{"formula": "hydroxylated m-HfO2(-111) with 2.3 terminal OH, 2.3 bridging OH and 2.3 H2O per nm²", "case": "surface Hf atom (bonded to 6 O, and to F of the adsorbate; 2.4 Å below the adsorbate-free surface's top heavy atom) beside reacted HF (split into F (on Hf) and H (on O)), adsorbed at an areal density of 0.76/nm²", "xc": "r2SCAN on r2SCAN+rVV10 geometries", "remark": "other products may be lower", "Bader effective charge of hafnium in the ground state [e]": 2.67, "final-state Bader charge of Hf, including the core-hole charge [e]": 2.82}